DFT results

formula  space group  case  functional  remark  density of states within about 0.4 eV of the Fermi energy [states/eV per atom]
Cs2BiF6  P-3m1  neutral F interstitial, 27-atom cell  DFT-r2SCAN  doubtful: the average over energy may be far from the value at the Fermi level itself, and can even change the other way  0.173